DFT results

r²SCAN predicts that the (110) surface of Ba2YTaO6 (space group Fm-3m) (ending in 2 O over Ba2YTaO2, from the bulk band edges) has an ionization energy of 5.91 eV.
r²SCAN predicts that the dilute limit of Hf doping in pyrochlore Bi<sub>2</sub>Ir<sub>2</sub>O<sub>7</sub> (remark: it replaces Ir; with a chemical potential of -0.69 eV for the replaced atom) has a heat of solution from its element of -8.30 eV.
r2SCAN+rVV10 predicts that Br<sub>7</sub>In<sub>3</sub>Te (space group Cm, monoclinic) has a nearest neighbours (In–Br) of 2.69 Å and a nearest neighbours (In–Te) of 2.82 Å.
r2SCAN+rVV10 gives the (010) facet of C<sub>28</sub>H<sub>22</sub>CuN<sub>8</sub>O<sub>6</sub> (space group P-1, triclinic) (top layer H, then O (out of CHO), H, a half-occupied layer of H, H, 2 N, C, CH (out of CHO) and O, from the bulk band edges) an electron affinity of 3.86 eV.
r²SCAN gives the (0001) facet of C14 Laves phase Co<sub>2</sub>Nb (top layer 3 Co, then Nb) a work function of 4.89 eV.
r²SCAN gives the Al–Y antisite pair in Al<sub>3</sub>O<sub>6</sub>Y (space group C2/c, monoclinic) (charge: 0) an energy to exchange two nearby atoms of 2.37 eV.
HSE06 gives the (010) facet of H<sub>6</sub>MgO<sub>16</sub>S<sub>4</sub> (space group P2<sub>1</sub>/c, monoclinic) (top layer 2 H (out of H<sub>2</sub>O), then O (out of H<sub>2</sub>O) and O, from the bulk band edges) an ionization energy of 9.29 eV.
HSE06 gives the (110) facet of O<sub>9</sub>Sr<sub>3</sub>Ti<sub>2</sub>V (space group C2/m, monoclinic) (top layer a half-occupied layer of O, then SrTiO, from the bulk band edges) an ionization energy of 6.56 eV.
HSE06 gives the (110) facet of lithiowodginite (LiO<sub>8</sub>Ta<sub>3</sub>) (top layer O, then O, from the bulk band edges) an ionization energy of 10.17 eV.
r²SCAN predicts that an electron trapped by its own lattice distortion in LaMgO<sub>6</sub>SrTa (space group Pc, monoclinic) has a trapping energy of 0.68 eV, a level below conduction band of 1.79 eV, a distortion energy of 1.11 eV and a hopping barrier of 0.30 eV.
r²SCAN gives the (101) surface of TiO(SO4) (space group Pnma) (ending in O over 2 O and S) an outer atoms move out from slab middle (O) of 0.04 Å.
r²SCAN predicts that a random solid solution of Sc<sub>x</sub>Mn<sub>1−x</sub>S (x = 0.75) (space group Fm-3m, cubic) has a formation energy of -1.83 eV per atom.
r²SCAN predicts that the (101) facet of FePd<sub>7</sub> (space group I4/mmm, tetragonal) (top layer Pd, then Pd, Pd, Pd, Pd, Pd and Fe and, on the other side, top layer Pd, then Fe) has a mean surface energy of 1.89 J/m² and a mean tensile surface stress averaged over directions of 1.8 N/m.
r²SCAN gives the (111) facet of cubic double perovskite Ba<sub>2</sub>MgO<sub>6</sub>Re (top layer Mg, then BaO<sub>3</sub> and, on the other side, top layer BaO<sub>3</sub>, then Re) a mean surface energy of 1.17 J/m² and a mean tensile surface stress averaged over directions of -0.5 N/m.
HSE06 gives the (10-11) facet of apatite-type Ba<sub>2</sub>FLa<sub>3</sub>O<sub>12</sub>Si<sub>3</sub> (top layer a half-occupied layer of O, then a half-occupied layer of La, O, a half-occupied layer of O and Si, from the bulk band edges) an electron affinity of -0.27 eV.
r2SCAN with HSE06 band edges gives Se<sub>Te</sub> in ordered BeTe<sub>0.6</sub>Se<sub>0.4</sub> (space group I-4m2, tetragonal) (4f position, fractional coordinates 0, 0.5, 0.64, optimal growth conditions for forming this defect) a formation energy with Fermi level in mid gap of 0.05 eV.
r2SCAN+rVV10 with HSE06 band edges predicts that Mg<sub>Ge</sub> in GeO (space group Pca2<sub>1</sub>, orthorhombic) (in the growth limit that most favours this defect) has a formation energy with Fermi level in mid gap of 1.32 eV.
r2SCAN+rVV10 predicts that an electron trapped by its own lattice distortion in C<sub>20</sub>H<sub>10</sub>BF<sub>2</sub>N<sub>3</sub>S<sub>4</sub> (space group P-1, triclinic) has a trapping energy of 0.16 eV, a level below conduction band of 0.38 eV and a distortion energy of 0.22 eV.
r2SCAN+rVV10 predicts that the (110) facet of defect chalcopyrite CdGa<sub>2</sub>Te<sub>4</sub> (top layer a half-occupied layer of CdGa, then Te) has an outer atoms move out from slab middle (Ga) of -0.57 Å and an outer atoms move out from slab middle (Cd) of -1.06 Å.
r²SCAN predicts that a random solid solution of Zn<sub>x</sub>Pd<sub>1−x</sub>S (x = 0.933) (space group F-43m, cubic) has a volume of 19.5 Å³ per atom.
r²SCAN predicts that the (010) facet of Na<sub>4</sub>O<sub>4</sub>Sn (space group P-1, triclinic) (top layer O, then O and 2 Na) has a filled surface states above valence top of 0.84 eV and a tensile surface stress averaged over directions of -0.4 N/m.
r2SCAN with HSE06 band edges predicts that Er<sub>Ta</sub> in beta-NOTa (space group P2<sub>1</sub>/c, monoclinic) has a unpaired electrons outside 4f shells (charge +4) of 0.00, a unpaired electrons outside 4f shells (charge +1) of 1, a unpaired electrons outside 4f shells (charge 0) of 0.00 and a unpaired electrons outside 4f shells (charge -2) of 0.00.
r2SCAN+U predicts that neutral V<sub>O</sub> in CoMg<sub>14</sub>MnO<sub>16</sub> (space group P4/mmm, tetragonal) (Wyckoff position 1a at (0, 0, 0), O-rich limit) has a formation energy of 6.36 eV.
HSE06 gives O vacancy in BaGeTeO6 (space group P312) (remark: further charges may be stable) a transition level above valence band (+2/+1) of 2.36 eV, a transition level below conduction band (+2/+1) of 2.67 eV, a transition level above valence band (+1/0) of 2.39 eV and a transition level below conduction band (+1/0) of 2.64 eV.